Simulation summary

bare Mo(110), ordered monolayer of the amine C8H19N (R-NH2 → RNH2*, R = octyl), 4.77 molecules per nm², 1 per cell / rev-vdW-DF2 (remark: this kind of calculation missed its lab check) / monolayer thickness (from the uncoated surface's top atom to the molecules', not counting H): 11.2 Å